Simulation summary

crystal  symmetry  functional  result
MgCuO₂  Cmme  r2SCAN meta-GGA  stiffness coefficient c11 265 GPa; stiffness coefficient c12 121 GPa; stiffness coefficient c13 73.0 GPa; stiffness coefficient c22 358 GPa; stiffness coefficient c23 114 GPa; stiffness coefficient c33 249 GPa
Ca2ScGaSe5  Cmc21  r2SCAN meta-GGA  stiffness coefficient c11 113 GPa; stiffness coefficient c12 24.5 GPa; stiffness coefficient c13 25.1 GPa; stiffness coefficient c22 71.9 GPa; stiffness coefficient c23 39.4 GPa; stiffness coefficient c33 66.4 GPa
SrLaPt2Ge4  Amm2  r2SCAN meta-GGA  stiffness coefficient c44 43.8 GPa; stiffness coefficient c55 45.7 GPa; stiffness coefficient c66 37.4 GPa
Y5GaSe5  C2/m  r2SCAN+rVV10  stiffness coefficient c44 29.1 GPa; stiffness coefficient c55 48.7 GPa; stiffness coefficient c66 31.1 GPa; stiffness coefficient c15 -14.2 GPa; stiffness coefficient c25 0.1 GPa; stiffness coefficient c35 15.0 GPa